First-principles data

| formula | space group | functional | result |
|---|---|---|---|
| spinel Rh2CoO4 | - | PBEsol+DMFT at 600 K, paramagnetic | highest DMFT-calculated instantaneous local moment along the quantization axis 2.89 μB; largest persistent on-site moment along one axis in the paramagnetic DMFT solution 2.86 μB; paramagnetic bandgap E_g calculated with DMFT 2.2 eV |
| Ru2TiCrSrBa2KO12 | P21/m, #11 | r2SCAN, by a search for non-collinear orders | total magnetization from a noncollinear calculation 0.00 μB per formula unit |
| Tl3In2O5(OH)5 | Pnma | r2SCAN+rVV10 | B_0 105 GPa |
| RuBiAgO4 | P21, #4 | r2SCAN+rVV10 | maximum local magnetic moment 1.28 μB; μ_0M 0.02 T; modulus of the electron spin polarization P(E_F) 20 % |
| MoW2N6 | I41/amd, #141 | r2SCAN | magnetic moment per atom 0.0 μB/atom |
| NbCa3O6 | P21, #4 | HSE06 | calculated smallest direct band-gap energy E_g,dir 2.26 eV |
| YPt4In | C2/m | r2SCAN | magnetic moment per atom 0.0 μB/atom |
| V5B2As | I4/mcm | PBEsol | shear elastic modulus 181.7 GPa; tensile modulus 436 GPa |